With DFT-PBEsol, we obtain for O impurity at the (10-11) symmetric tilt boundary with [1-210] tilt axis in hexagonal close-packed Ru (area per solute atom of 0.66 nm²) (remark: the same calculation in r2SCAN missed its lab check) an impurity segregation energy at the preferred site with respect to an interstitial position in bulk Ru (negative = exothermic) of -0.88 eV.

With r²SCAN+rVV10, we obtain for C solute at the Ru(0001)∥BLG coincidence-lattice interface (most stable interstitial site, one solute atom per 0.82 nm², matched at 13:16 surface cells, rotated by 13.9°, graphene strained by -1% and -1%) (remark: not checked against measurements; an idealized interface, with no sites tried inside the graphene) a segregation energy with respect to the interstitial solute in bulk Ru (negative if bound) of -0.26 eV.

Calculations on C at the coincidence interface of Ru(0001) with N-terminated wurtzite AlN(000-1) (substituting on the most open Ru site, one solute atom per 0.76 nm², matched at 4:3 surface cells, rotated by 30°, AlN strained by 0.5% and 0.5%) with DFT-r2SCAN (remark: not checked against measurements; an idealized interface, with no sites tried inside the AlN) yield a segregation energy with respect to the interstitial solute in bulk Ru (negative if bound) of 0.03 eV.

With DFT-r2SCAN, we obtain for B-segregated Ru(0001)/α-quartz SiO2(0001) coincidence interface, O-terminated (solute coverage 1 atom per 0.82 nm², 13:4 coincidence cell, 13.9° rotation, SiO2 strained -0.9% and -0.9%) (remark: not checked against measurements; an idealized interface, with no sites tried inside the SiO2) an impurity segregation energy at the preferred site with respect to an interstitial position in bulk Ru (negative = exothermic) of -2.93 eV.

With DFT-PBEsol, we obtain for O segregated to the coincidence interface between Ru(0001) and TiN(001) (solute coverage 1 atom per 1.01 nm², 16:11 coincidence cell, 4.3° rotation, TiN strained 3.1% and -0.2%) (remark: not checked against measurements; an idealized interface, with no sites tried inside the TiN) an impurity segregation energy at the preferred site with respect to an interstitial position in bulk Ru (negative = exothermic) of -2.26 eV.

Calculations on O at the Ru(0001)/N-terminated WC-type TaN(0001) coincidence interface (ground-state interstitial site, one solute per 1.01 nm² of interface, 16:13 surface-cell match, rotation angle 13.9°, TaN under 2.2% and 2.2% in-plane strain) with DFT-r2SCAN (remark: not checked against measurements; an idealized interface, with no sites tried inside the TaN) yield a segregation energy with respect to the interstitial solute in bulk Ru (negative if bound) of -0.58 eV.